## SnHgCa (#186), (10-10) face, 12.5 Å thick layer
r2SCAN+SOC results
work function: 4.19 eV

## Ca4YSe5 (I4/m), (110) surface, 13.0 Å film
GGA-PBEsol results
work function: 2.32 eV

## Mn4RhCo3 (I4/mmm), (100) surface, 8.1 Å film
HSE results
work function: 4.07 eV

## Rh3Zr3Hf2 (#71), (010) face, 11.7 Å thick layer
HSE results
work function: 4.05 eV

## Co3V, slab model of the (0001) surface, ≈14 Å thick, Co → Ni substitution at the outermost Co sites
r²SCAN results
work function: 5.25 eV

## AuNb (#123), (110) face, 12.0 Å thick layer
GGA-PBEsol results
work function: 4.40 eV

## Au2VNb2 (#139), (001) face, 22.8 Å thick layer
GGA-PBEsol results
work function: 4.91 eV

## Hf2ZnC (Cmcm), (001) surface, 8.9 Å film
r2SCAN+SOC results
work function: 4.00 eV